First-principles data

We ran HSE06 hybrid DFT on GaAlInB₂N₅ (Cm, no. 8) (-2.4% (001) biaxial strain, out-of-plane dimension fixed) and found that its calculated smallest direct gap is 3.423 eV. We ran M08-HX on ordered Ga₀.₅Al₀.₅Sb (P3m1, no. 156) (+2% [0001] uniaxial strain, lateral dimensions fixed) and found that its calculated smallest direct gap is 3.191 eV. When YCuP (P6̄m2, no. 187) is calculated with DFT (PBEsol), the DOS near EF (about ±0.2 eV) is 0.476 states/eV per atom, the ⟨vF⟩ is 4.555 10⁵ m/s, the G_VRH is 82.55 GPa, the polycrystalline Young's modulus (Hill) is 201.7 GPa, the single-crystal elastic constant C11 is 259.5 GPa and the single-crystal elastic constant C12 is 88.40 GPa. When Ta₄CuPtAl₄ (Amm2, no. 38) is calculated with DFT-LDA, the DOS near EF (about ±0.2 eV) is 0.537 states/eV per atom. We ran B3LYP on CsFeF6 (R-3m) (on the lattice of FrFeF6) and found that its lowest ω_opt(Γ) (< 0 if imaginary) is 24.16 cm^-1. When MgZnSiS4 (Imma) is calculated with BEEF-vdW, the harmonic mean of the directional hole effective masses is 0.652 m₀, the G_VRH is 35.13 GPa, the polycrystalline Young's modulus (Hill) is 91.63 GPa, the maximum phonon frequency at Γ (simulation cell) is 448.2 cm^-1, the energy of mixing ΔE_mix (reference states: Mg₂SiS₄ and Zn₂SiS₄, both in space group Fd3̄m) is 1.513 meV per atom and the Voigt-Reuss-Hill Poisson ratio ν_VRH is 0.304. We ran DFT (PBEsol) on In₂P₃N₅ (I4̄m2, no. 119) (under 2 GPa pressure) and found that its DOS near EF (about ±0.2 eV) is 0.282 states/eV per atom. We ran r2SCAN meta-GGA on Nb4CN3 (P2/m) and found that its intrinsic resistivity at 300 K is 23 uOhm cm. When YAlSe₃ (P3m1, no. 156) is calculated with PBE0, the calculated E_gap is 2.5 eV. We ran DFT (PBEsol) on Ga3NPSb (P3m1) (at 6 GPa) and found that its lowest ω_opt(Γ) (< 0 if imaginary) is 33.75 cm^-1. When ordered Sc₀.₆₂₅In₀.₃₇₅N (R3̄m, no. 166) is calculated with r2SCAN meta-GGA, the density is 5.970 g cm⁻³, the average nearest-neighbor distance ⟨dNN⟩ is 2.263 angstrom, the unit-cell parameter a is 3.239 angstrom, the lattice parameter c is 62.58 angstrom and the average distance from the In site to its 6 nearest neighbors is 2.317 angstrom. We ran r2SCAN meta-GGA on La4PAsSb2 (P2/m) (-0.5% uniaxial strain along [001]) and found that its longest As–X distance (X = first-shell neighbor) is 3.113 angstrom and its strain averaged over the two transverse directions is 0.147 %. We ran DFT (PBEsol) on Lu₂O₂Te (P3̄m1, no. 164) ((101̄0) plane strained biaxially by +1%) and found that its energy relative to the unstrained structure is 2.284 meV per atom and its mean in-plane stress (negative in compression) is 2.073 GPa. When Ir2CuZn5 (I4/mmm) (on the lattice of Ni2CuZn5) is calculated with r2SCAN+rVV10, the DOS near EF (about ±0.2 eV) is 0.357 states/eV per atom. We ran MN15-L on TiP₂S₆ (R3, no. 146) and found that its harmonic mean of the directional hole effective masses is 1.299 m₀. When Hf3Pt2SSe9 (P3m1) is calculated with rVV10, the cell volume per atom is 24 Å^3/atom. When MgVI₃Br (C2/m, no. 12) is calculated with PET-OMat-S+D3(BJ) (machine-learned potential), the cell volume per atom is 31 Å^3/atom. When ordered Zn₀.₅Cd₀.₅S₀.₂₅Te₀.₇₅ (C2, no. 5) is calculated with DFT (PBEsol), the lowest ω_opt(Γ) (< 0 if imaginary) is 44.31 cm^-1. When Ca2HfZrSbP3 (Pm) (+1% biaxial strain in the (001) plane, other dimensions held) is calculated with HSE03+SOC, the DOS near EF (about ±0.2 eV) is 0.117 states/eV per atom, the energy relative to the unstrained structure is 2.492 meV per atom and the mean in-plane stress (negative in compression) is 1.736 GPa. We ran DFT (PBEsol) on Ir2RhPt (I-4m2) and found that its cell volume per atom is 14 Å^3/atom. When Cd3BeS3Te (P3m1) is calculated with PET-OMAD-S (machine-learned potential), the enthalpy of formation is -0.5 eV/atom. We ran DFT (PBEsol) on SrCu₂O₄ (I4₁/a, no. 88) (remark: doubtful) and found that its CBM effective mass is 7.80 m₀. We ran sX-LDA on K₂Pd₂PtTe₄ (C2/m, no. 12) and found that its calculated E_gap is 0.7 eV. When Ag₃In (I4/mmm, no. 139) is calculated with WC, the DOS near EF (about ±0.2 eV) is 0.296 states/eV per atom and the ⟨vF⟩ is 12.61 10⁵ m/s. When CaAuInGa (C2/m, no. 12) (under 3 GPa pressure) is calculated with r2SCAN meta-GGA, the lowest ω_opt(Γ) (< 0 if imaginary) is 67.83 cm^-1. When ordered BCl₁.₅I₁.₅ (P6̄, no. 174) (under 0.5 GPa pressure) is calculated with rVV10 (remark: without LO-TO splitting), the highest phonon wavenumber at q = 0 (without LO–TO splitting) is 881 cm^-1. We ran DFT-LDA on ZrPtIn (F-43m) and found that its enthalpy of formation is -0.8 eV/atom. When Mg3AsClI2 (Pm) is calculated with r2SCAN meta-GGA, the mean interatomic distance between magnesium and its 4 nearest neighbouring atoms is 2.658 angstrom. When Cu₂Pt₃ (P3̄m1, no. 164) is calculated with DFT (PBEsol), the DOS near EF (about ±0.2 eV) is 1.433 states/eV per atom, the single-crystal elastic constant C11 is 249.5 GPa, the single-crystal elastic constant C12 is 229.1 GPa, the single-crystal elastic constant C13 is 143.4 GPa, the single-crystal elastic constant C33 is 340.4 GPa and the single-crystal elastic constant C44 is 36.23 GPa. We ran DFT (PBEsol) on CsAlSe2 (Ama2) (remark: doubtful) and found that its harmonic mean of the directional hole effective masses is 1.832 m₀. We ran r2SCAN meta-GGA on Ni₂CuAl₃ (P3̄m1, no. 164) and found that its DOS near EF (about ±0.2 eV) is 0.247 states/eV per atom, its G_VRH is 82.34 GPa, its polycrystalline Young's modulus (Hill) is 211.7 GPa, its single-crystal elastic constant C11 is 306.1 GPa, its single-crystal elastic constant C12 is 113.3 GPa and its single-crystal elastic constant C13 is 77.13 GPa. When Ag₂ZnSiS₂Se₂ (Fmm2, no. 42) is calculated with DFT (PBEsol), the bulk modulus K is 67 GPa.